crystal	space group	case	method	remark	magnetization M [μ_B/atom]
Ti2Nb2In	-	thin film exposing the (010) face, ~11 Å thick, indexed on the ordered crystal's axes, outermost In replaced by Ga	DFT-HSE06	-	0.29
Ru4RhNi	P3m1	(11-20) surface plane, thickness t = 5.3 Å	DFT-PBEsol	-	0.16
TaTi2O6	P4_2/mnm	(001) surface plane, thickness t = 8.9 Å	DFT-r2SCAN	-	0.11
CoRhF6	R-3	(11-20) surface, 12.4 Å film	r2SCAN+rVV10	-	0.50
Co2TlSe2	I4/mmm	-	DFT-HSE06	-	0.94
URuGa	P-62m	(10-10) surface plane, thickness t = 11.6 Å	DFT-r2SCAN	-	0.75
Fe2Co3	R-3m	-	DFT (LDA)	-	2.00
VMn2Co	Fm-3m	(110) surface plane, thickness t = 4.0 Å	DFT-PBEsol	doubtful	1.17
CoPt5	P-62m	(10-10) surface plane, thickness t = 4.1 Å	DFT-PBEsol	-	0.74
Fe4Pd4Ni	I4/mmm	-	DFT-HSE06	-	1.66
Sc4TiMnNi6	P-3m1	-	SCAN+rVV10	-	0.31
L12-ordered CoPt3	-	(111) surface plane, thickness t = 6.6 Å	DFT-HSE06	-	0.85
ScInMnSe3	Cmcm	(110) surface plane, thickness t = 11.1 Å	DFT-HSE06	not the ground state	0.83
MgFeNi2C	P4/mmm	-	DFT-HSE06	-	0.37
U3O8	P-62m	-	DFT-PBEsol	-	0.18
VFeSb	P6_3/mmc	-	DFT-HSE06	-	1.29
Mn6Ge2P	P-62m	(10-10) surface, 21.9 Å film	r2SCAN+rVV10	-	2.06
alpha-titanous chloride	-	2D sheet, 2L	DFT (LDA)	-	0.25
gamma-MnO2	C2/m	(001) surface, 15.0 Å film	r2SCAN+rVV10	not the ground state	1.00
Ir3Co	R-3m	-	DFT-PBEsol	-	0.40
Nb2MnRu3	P4/mmm	-	AM05	-	0.72
Mn4AlSnC2	P-6m2	-	DFT-r2SCAN	not the ground state	1.26
UV2O6	C2/m	-	DFT-HSE06	-	0.44
Ta2Co3Au2	R-3m	(0001) surface plane, thickness t = 13.3 Å	DFT-PBEsol	-	0.15
MgVN2	R-3m	-	DFT-HSE06	-	0.25
Co3Cu5	P2/m	-	DFT-HSE06	-	0.74
BaCaCoWO6	F-43m	-	DFT-PBEsol	-	0.30
Co4Zn	I4/m	(101) surface plane, thickness t = 8.9 Å	DFT-PBEsol	-	1.25
Ti2Cu3Si	P6_3/mmc	(10-10) surface plane, thickness t = 8.4 Å	DFT-PBEsol	-	0.40
TiCo2Al2	R3m	(11-20) surface, 8.2 Å film	DFT-r2SCAN	doubtful: the cells may differ in a second way, such as a distortion that only some of them made, so their differences needn't come from the stated change	0.36
Nb2Co7	-	thin film exposing the (001) face, thickness ≈ 12 Å	DFT-PBEsol	-	0.77
FeCo2B4	Immm	-	DFT-r2SCAN	-	0.37